At the DFT (PBEsol) level, FeCo5Mg2 (space group I4/mmm, No. 139) shows a volumetric mass density of 6.858 g/cm^3, an avg. NN distance rNN of 2.448 angstrom, a cell parameter a of 3.994 angstrom, a lattice constant c of 12.12 angstrom and an average of the 14 shortest interatomic distances from the Mg site of 2.748 angstrom. At the DFT (r2SCAN) level, Ge3Si4C3 (space group Cm, No. 8) (at p = 12 GPa) shows a volumetric mass density of 4.685 g/cm^3, an avg. NN distance rNN of 1.970 angstrom and a dilatation ΔV/V of -9.118 %. At the hybrid DFT (HSE06) level, K2NaLaF6 (space group P4/mcc, No. 124) shows a volumetric mass density of 3.190 g/cm^3, an avg. NN distance rNN of 2.403 angstrom, a cell parameter a of 6.249 angstrom and a lattice constant c of 9.441 angstrom. At the DFT (r2SCAN) level, TaCo3Si5 (space group Imm2, No. 44) shows a volumetric mass density of 6.838 g/cm^3, an avg. NN distance rNN of 2.321 angstrom, a cell parameter a of 3.804 angstrom, a lattice constant b of 11.60 angstrom, a lattice constant c of 5.484 angstrom and an average of the 8 shortest interatomic distances from the Co site of 2.358 angstrom. According to DFT (PBEsol), Pd3Co7 (space group C2/m, No. 12) has a volumetric mass density of 10.27 g/cm^3, an avg. NN distance rNN of 2.505 angstrom, a cell parameter a of 13.02 angstrom, a lattice constant b of 3.619 angstrom, a lattice constant c of 5.126 angstrom and a ∠(a, c) of the conventional cell of 101.4 °. At the DFT (r2SCAN) level, Ba2Ni3PdP8 (space group P-4m2) shows a volumetric mass density of 5.283 g/cm^3, an avg. NN distance rNN of 2.370 angstrom, a cell parameter a of 6.592 angstrom, a lattice constant c of 5.822 angstrom and an average of the 4 shortest interatomic distances from the Pd site of 2.355 angstrom. According to DFT (PBEsol), Co3Cu3C2 (space group R32, No. 155) has a volumetric mass density of 8.245 g/cm^3, an avg. NN distance rNN of 1.871 angstrom, a cell parameter a of 4.568 angstrom, a lattice constant c of 13.09 angstrom and an average of the 2 shortest interatomic distances from the Co site of 1.807 angstrom. At the DFT (r2SCAN) level, TaNb2CN2 (space group P3m1, No. 156) shows a volumetric mass density of 10.19 g/cm^3, an avg. NN distance rNN of 2.226 angstrom, a cell parameter a of 2.983 angstrom, a lattice constant c of 8.603 angstrom and an average of the 6 shortest interatomic distances from the Nb site of 2.239 angstrom.